| crystal | symmetry | system | method | remark | result |
|---|---|---|---|---|---|
| ErFe2B2 | I4/mmm | - | PBEsol+SOC | - | magnetization M 0.8 μB/atom |
| orthorhombic silicon disulfide | Ibam | tungsten dopant on a silicon site (WSi), substitution level 1/16 | r²SCAN+rVV10 | - | cell parameter a 5.515 Å; lattice parameter b 9.585 Å; unit-cell edge length c 5.566 Å; average nearest-neighbor distance at the 4-coordinate dopant site 2.262 Å; lattice volume change on a per-atom basis 0.859 % |
| Cd5Zn2Se3Te4 | P1 | lithium dopant on a cadmium site (LiCd) (site 5 of 5), substitution level 1/10 | PET-OMat-S (machine-learned potential) | - | substitutional energy -0.5 eV |
| MnFe2Ni | P3m1 | (11-20) face, 6.1 Å thick film | HSE12s | doubtful: it includes the strain energy of another functional's geometry | surface energy 0.9 J/m2 |
| NbPt5Cu2 | C2/m | neutral niobium on the platinum site (NbPt) (next to 4 Nb and 8 Pt), supercell of 32 atoms | DFT (PBEsol) | doubtful: it relaxed to a cell whose proportions differ from the given one's by over 8% | electronic DOS in a window of about ±0.4 eV centered on the Fermi energy 0.602 states/eV per atom |
| MgCdS2 | P-4m2 | (100) face, 10.2 Å thick film | DFT (PBEsol) | - | CBM depth below vacuum 4.0 eV |
| Cs3RbPd2Se4 | Cm | - | vdW-DF-cx | doubtful: it includes the strain energy of another functional's geometry | ΔH_mix relative to Rb2PdSe2 (Immm) and Cs2PdSe2 (Immm) 3.591 meV per atom |
| Cd5ZnS5Te | P3m1 | thallium dopant on a cadmium site (TlCd) (site 3 of 5), substitution level 1/20 | r2SCAN meta-GGA | doubtful: the moment doesn't fit the electron count, so bands are partly filled on this k-mesh | M_tot per cell 0.778 μ_B; largest on-site spin moment 0.168 μ_B |
| Ga5AlP4As2 | Cm | (010) surface, 11.7 Å film | r²SCAN+D3(BJ)-ATM | - | ionization potential 5.5 eV |
| Cu7Al | Fm-3m | gallium dopant on an aluminum site (GaAl), substitution level 1/4 | HSEsol | - | electronic DOS in a window of about ±0.4 eV centered on the Fermi energy 0.211 states/eV per atom |
| Ce2SeF4 | R-3m | chlorine dopant on a fluorine site (ClF) (6-fold site), doped with 25% chlorine | DFT (PBEsol) | - | M_tot per cell 2 μ_B; largest on-site spin moment 0.920 μ_B |
| SrRh2SiGe | Cmme | Sb substituting for Si, 1 in 6 | PET-OMat-S (machine-learned potential) | - | substitutional energy 0.6 eV |